[HSE06 ΔSCF on r²SCAN+rVV10 geometries] NH2/NH-terminated β-Si3N4(0001) with 6.0 NH2 nm⁻² and 6.0 NH nm⁻², N atom (in F4H2NW; bonded to 2 H and W) of the adsorbed product of the step N-WF5* + NH3 → N-WF4(NH2)* + HF (earlier: WF6 binds at N-H and loses F as HF), θ = 0.67 nm⁻² (remark: its lab check passed, but had no case like this; the product may have lower forms): nitrogen 1s ionisation energy referred to the adsorbate-free surface's vacuum level after calibration against a single measured line = 402.14 eV, N 1s core-level shift with respect to the substrate line = 1.70 eV
[HSE06 ΔSCF on r²SCAN+rVV10 geometries] OH-terminated α-cristobalite SiO2(101) bearing 4.9 single Si–OH groups per square nanometer, N atom (in C6H15HfN2; bonded to 2 C and Hf; accepting an H bond from O) of the adsorbed product of the step O-Hf(NEtMe)3* → O-Hf(NEtMe)(NMeCHMe)* + HNEtMe (earlier: Hf(NEtMe)4 binds at O-H and loses NEtMe as HNEtMe), θ = 0.61 nm⁻² (remark: its lab check passed, but had no case like this; the product may have lower forms): nitrogen 1s ionisation energy referred to the adsorbate-free surface's vacuum level after calibration against a single measured line = 403.23 eV